DFT results

| compound | space group | case | method | result |
|---|---|---|---|---|
| magnesium palladium oxide Mg2PdO4 | Cmmm | - | MACE-MPA-0 (machine-learned potential) | polycrystalline shear modulus in the Voigt-Reuss-Hill approximation 54.84 GPa; polycrystalline Young's modulus (Hill) 139.7 GPa; isotropic Poisson ratio (VRH) 0.274 |
| ordered K2Mg0.5Cd0.5Sn | P-6m2 | - | HSE12s | theoretical band gap 0.00 eV |
| LiLaSn2 intermetallic | Cmcm | (100)-oriented surface, 11.3 Å thick film | PBEsol | D(E) averaged from about 0.2 eV below to about 0.2 eV above EF 0.444 states/eV per atom |
| SrNiCu2Ga4 intermetallic | R-3m | (10-10)-oriented surface, 5.9 Å thick film | HSE06 | electron work function 3.95 eV |